Q: What does r2SCAN+rVV10 give for Cu(111) grown on TaP(103)?
A: The work of separation is 2.89 J/m², the shortest distance across is 2.22 Å and the contact potential is -0.0453 eV.